Computed values

compound; system; theory; remark; ¹⁷O quadrupolar coupling constant C_Q [MHz]
amorphous InGaZnO4 of low density (4.75 g/cm³); O atom (bonded to 3 In and 1 Zn at 1.95 to 2.25 Å), defect-free, quenched sample 3; LAK on r2SCAN geometries; "such values missed their lab check; a learned potential made the glass"; 2.65